DFT results

RuPdGeSi(100) in Pmn21, no. 31, 9.4 Å thick / GGA-PBEsol / electron work function 4.70 eV
La3CrAlS7 in P63, no. 173, neutral S_i, 24-site supercell, all Δμ = 0 relative to the elemental phases / HSE (remark: doubtful: it includes the strain energy of another functional's geometry) / ΔE_f 1.51 eV
CaNi4AsP2 in P4/mmm, no. 123 / r²SCAN / length of lattice vector a 3.895 Å / c lattice constant 7.267 Å
AuAg4In(100) in C2/m, no. 12, 17.3 Å thick / HSE (remark: doubtful: it includes the strain energy of another functional's geometry) / surface formation energy 0.84 J/m2
VFe2Pd4Pt2 in C2/m, no. 12 / r²SCAN (remark: doubtful) / formation energy -0.31 eV atom⁻¹
D03 Fe3Ga, Ge_Ga, on 1 of 8 sublattice sites / PBEsol+DMFT / maximum dynamically screened moment of a d shell in the paramagnetic state 2.370 Bohr magnetons / largest instantaneous d-shell magnetic moment 2.642 Bohr magnetons
HfTiNi2SiGe in Cm, no. 8 / SevenNet-l3i5 (machine-learned potential) / formation energy -0.73 eV atom⁻¹
Pt2AgB in P21/m, no. 11 / r2SCAN+SOC (remark: doubtful: it includes the strain energy of another functional's geometry) / formation energy -0.19 eV atom⁻¹
marcasite-type OsTe2(100), 21.1 Å thick / HISS / electron work function 4.69 eV
In3Bi3TeSe5 in Cm, no. 8 / GGA-PBEsol / K_0 34 GPa
MoCo3Al2 in P4/mmm, (101) surface, 5.2 Å film / BLYP (remark: doubtful: it includes the strain energy of another functional's geometry) / surface formation energy 2.17 J/m2
Y5Ru2Ga in Fmmm, no. 69, Ge_Ga, on 1 of 4 sublattice sites / HSE / electronic density of states near the Fermi level (within about 0.4 eV) 0.613 states/eV per atom
EuIrSn2 in Cmcm / GGA-PBEsol / formation energy -0.67 eV atom⁻¹
Ga2AsSb in I-42d / r²SCAN / volume 25.6 Å^3/atom
2H-MoTe2 in P63/mmc, no. 194, Sn_Mo, on 1 of 8 sublattice sites / r2SCAN+rVV10 (remark: doubtful: the moment doesn't fit the electron count, so bands are partly filled on this k-mesh) / theoretical electronic gap between occupied and empty levels 0.000 eV
Sn2GeS2Se4 in C2/m, no. 12, 2D form, number of layers: 2 / r2SCAN+D3(BJ)-ATM / electron affinity (EA) 5.51 eV
Ba8CaSe3Te6 in P31m, no. 157 / MS1 (remark: doubtful: it includes the strain energy of another functional's geometry) / ΔE_mix vs. P-3m1 Ca3SeTe2 and P-3m1 Ba3SeTe2 17.02 meV/atom
MgIn2 in I4/mmm / DFT-LDA / electronic density of states near the Fermi level (within about 0.4 eV) 0.425 states/eV per atom
HfTiS2Se2 in C2/m, no. 12, 2D form, number of layers: 4 / rVV10 / cleaving energy 0.43 J/m2
KCNSe(010) in Pbcm, no. 57, 13.4 Å thick / HSE06@PBE / theoretical bandgap 4.65 eV
CdI2 in P-3m1, no. 164, 2D form, number of layers: 2 / HSE06+D3 / ionisation energy 7.00 eV
Pt4Pd3Al in I4/mmm, no. 139, neutral Al_Pd (next to 4 Pd and 8 Pt), 32-site supercell, all Δμ = 0 relative to the elemental phases / r2SCAN+D3(BJ)+SOC (remark: doubtful: it includes the strain energy of another functional's geometry) / ΔE_f -2.27 eV
InGa3N2As2 in Cmm2, C substituting for N, 1 in 8 / HSE / electronic density of states near the Fermi level (within about 0.4 eV) 0.110 states/eV per atom
Hf3Sn2Se5Te5 in P1, neutral Se interstitial, 30-atom cell / HSE06+D3(BJ) / electronic density of states near the Fermi level (within about 0.4 eV) 0.197 states/eV per atom
Co5Pt3Ni6 in P3m1, Cu substituting for Ni (site 6 of 6), 16.7% Cu / HSEsol / electronic density of states near the Fermi level (within about 0.4 eV) 0.371 states/eV per atom / spin polarisation near the Fermi level -34.19 % / net magnetic moment of the simulation cell (spin only) 15.17 Bohr magnetons / maximum local spin moment 2.206 Bohr magnetons
PdAu4Ag4(001) in I4/mmm, no. 139, 4.0 Å thick / HSEsol (remark: doubtful: the k-mesh, or the interpolation on it, may be too coarse) / electronic density of states near the Fermi level (within about 0.2 eV) 0.281 states/eV per atom
rock-salt CaO in Fm-3m, no. 225, Ge_O, on 1 of 27 sublattice sites / rev-vdW-DF2 (remark: doubtful: it includes the strain energy of another functional's geometry) / energy of substitution 10.45 eV
Ti4Al5 in I4/mmm, no. 139 / SevenNet-0 (machine-learned potential) / volume 15.9 Å^3/atom
Cd4HgSe2Te3(010) in R3m, no. 160, 6.7 Å thick / PBEsol+D3(BJ) / ionisation energy 5.36 eV
YAgAl in P-62m / GGA-PBEsol / electronic density of states near the Fermi level (within about 0.2 eV) 0.623 states/eV per atom
Y4N2Te3 in C2/m / PET-MAD-S 1.6 (machine-learned potential) / shear modulus (VRH average) 31.42 GPa / Young's modulus E in the Hill approximation 79.34 GPa / isotropic Poisson ratio (VRH) 0.263 / v_L (polycrystal) 4.258 km s⁻¹ / polycrystalline transverse sound velocity 2.417 km s⁻¹ / Debye temperature from elastic constants 269.1 K
ScHf5N6 in C2/m, no. 12 / DFT-LDA / electronic density of states near the Fermi level (within about 0.4 eV) 0.292 states/eV per atom